We ran HSE06 on ScPOTeSe2 [P1] and found that its lowest optical phonon at the zone centre (negative if imaginary) is 58.05 cm⁻¹.
We ran PBEsol on SnY2C [R-3m] and found that its lowest optical phonon at the zone centre (negative if imaginary) is 78.16 cm⁻¹.